Task: estimate the HSE06-D3(BJ)//r²SCAN+rVV10 result for the reaction N-H* + SiH(NMe2)3 → N-SiH(NMe2)2* + HNMe2 (first ligand exchange) on Si(100)-(2×1) with one Si–NH₂ and one Si–H on every dimer (same-side NH₂ ordering along the row) (1.18 nm² cell) (remark: its k-points omit Γ, so the gap may be too wide).
Answer: vacuum-referenced LUMO level of the slab after the step and desorption of any gaseous product -2.69 eV